First-principles data

Zr₂Ni₄Al₃ (space group Cmce) by r2SCAN → real part of the dielectric function at 633 nm -3.3, imaginary part of the dielectric function at 633 nm 21
ScTi₅ (space group P6̄2m) by r2SCAN → real part of the dielectric function at 633 nm 0.92, imaginary part of the dielectric function at 633 nm 28